First-principles data

Task: estimate the DFT-PBEsol result for BaGa₂Se₄ (space group #66).
Answer: mean electron effective mass 0.35 electron masses

Q: What does DFT-r2SCAN give for Na₄Li₄HfTiO₈ (space group #2) (remark: doubtful)?
A: The mean electron effective mass is 2.28 electron masses.